Computed values

- N adatom on H-terminated Ge(100)-(2×1) (one H per dimer atom), coverage 0.78 per nm², reacted: NH (with H from the surface, on Ge): HSE06-D3//r2SCAN+rVV10 (remark: not checked against measurements; other products may be lower) E_ads for reactive adsorption from the gas phase (negative if exothermic) -3.90 eV
- step MoCl5* + Si* → MoCl4* + SiCl* on Mo5Si3(110) with Si termination: harmonic transition-state theory on RPBE//rev-vdW-DF2 (remark: further bonds break past the saddle) log10 of the forward reaction rate per site in s⁻¹ at unit coverages and 200 °C 1.9, log10 of the forward reaction rate per site in s⁻¹ at unit coverages and 300 °C 3.9, log10 of the forward reaction rate per site in s⁻¹ at unit coverages and 400 °C 5.2
- HF* + * → F* + H* on Si-terminated TaSi2(10-12), with * a surface site: rev-vdW-DF2 fluorine-hydrogen distance in the activated complex (bond being broken) 1.16 Å, magnitude of the imaginary vibrational wavenumber at the saddle point, slab kept rigid 844 cm-1, net charge on the adsorbate at the saddle point (Bader partitioning) -0.41 e, zero-point energy correction to the forward activation energy -0.12 eV
- gaseous MnCl(CO)5⁺, doublet, cation of: pentacarbonylchloromanganese: ωB97X-D3(BJ) (remark: a ground state's spin is unsure) minimum Hirshfeld spin population on a single CO ligand -0.01, max Hirshfeld ρ_spin on one CO ligand 0.02
- amorphous SiO2 surface with an OH density of 4.1 nm⁻², MoO2Cl2 adsorbed on a full inhibitor layer of HCOOH (bound by HCOOH + OH* → CHO2* + H2O; 4.1 per nm²), less one molecule per cell,, surface cell area 1.45 nm²: optB88-vdW//r2SCAN+rVV10 (remark: not checked against measurements; one patch of a glass that a learned potential made; the slab has a lower form) molecular ΔE_ads (negative for binding) -1.07 eV
- reaction AlCpCl* → AlCl* + (Cp)* on Al-terminated RuAl(100): RPBE//rev-vdW-DF2 (remark: this method puts whole depositions too far uphill) reaction energy relative to isolated adsorbed species, without coadsorbate interactions 0.10 eV
- amorphous oxide of In and Ga in the atomic ratio 1:1, O atom (bonded to 2 In and 1 Ga; to 2 In and 2 Ga without the defect; 2.55 Å from the defect) at an O vacancy (charge 0; the missing O was bonded to 2 In and 1 Ga; nearest metals Ga at 1.5 Å, In at 1.7 Å, In at 2.7 Å, Ga at 3.1 Å and Ga at 3.2 Å): r2SCAN (remark: not checked against measurements; a learned potential made the glass; with the core hole its sign may differ) initial-state ΔBE(O 1s) vs. the O mean in the defect-free film -0.45 eV, initial-state contribution to the O 1s binding energy shift, referenced to the same atom with no defect present -0.27 eV
- hydroxylated monoclinic ZrO2(-111), with 4.5 bridging OH per nm², B atom (in B2H6; bonded to 3 H, and to O of the surface) of reacted B2H6 (rearranged), coverage 0.75 per nm²: r2SCAN ΔSCF on r2SCAN+rVV10 geometries (remark: its lab check passed, but had no case like this; other products may be lower) B 1s XPS binding energy referred to the vacuum level of the surface before adsorption and calibrated to a single measured peak 195.17 eV